According to vdW-DF-cx, hexagonal MoVSe4 (P-6m2, hexagonal) has a largest local magnetic moment (spin contribution) of 0.928 μ_B.
According to GGA-PBE, Sr3HfMoO7 (I4mm) (remark: doubtful) has a largest local magnetic moment (spin contribution) of 0.560 μ_B.
At the LDA level, orthorhombic LiFeNbO4 (Imma, orthorhombic) shows a largest local magnetic moment (spin contribution) of 3.333 μ_B.
At the r²SCAN level, rhombohedral SrMn2V2O8 (R-3, rhombohedral) shows a largest local magnetic moment (spin contribution) of 4.450 μ_B.
According to r²SCAN, monoclinic Mn3VTaO9 (P21, monoclinic) has a largest local magnetic moment (spin contribution) of 4.260 μ_B.
At the r²SCAN level, tetragonal LiMg6CrO8 (P4/mmm, tetragonal) shows a largest local magnetic moment (spin contribution) of 2.371 μ_B.
According to GGA-PBE, trigonal MgNiO2 (P-3m1, trigonal) has a largest local magnetic moment (spin contribution) of 1.353 μ_B.
According to GGA-PBE, TiMn2Pd3 (P31m) has a largest local magnetic moment (spin contribution) of 3.720 μ_B.
According to PBE+U, MnSbO3F (P21/c) has a largest local magnetic moment (spin contribution) of 4.600 μ_B.
At the r²SCAN level, tetragonal Ca3IrNiO7 (I4mm, tetragonal) shows a largest local magnetic moment (spin contribution) of 0.990 μ_B.
According to GGA-PBE, hexagonal Hf9ReMn3As (P63/mmc, hexagonal) has a largest local magnetic moment (spin contribution) of 1.280 μ_B.
According to r²SCAN, YAgCr3O8 (P3m1) has a largest local magnetic moment (spin contribution) of 2.390 μ_B.
According to GGA-PBEsol, orthorhombic Li2NiSiO4 (Fmm2, orthorhombic) has a largest local magnetic moment (spin contribution) of 1.523 μ_B and a DOS near EF (about ±0.4 eV) of 0.326 states/eV per atom.
According to r2SCAN+rVV10, tetragonal K2CuCl4 (P4/mmm, tetragonal) (remark: not the ground state) has a largest local magnetic moment (spin contribution) of 0.555 μ_B.
According to LDA, monoclinic CaMnTe2 (C2/m, monoclinic) has a largest local magnetic moment (spin contribution) of 4.644 μ_B.
At the GGA-PBEsol level, monoclinic Hf2TiVO8 (Cm, monoclinic) shows a largest local magnetic moment (spin contribution) of 0.717 μ_B.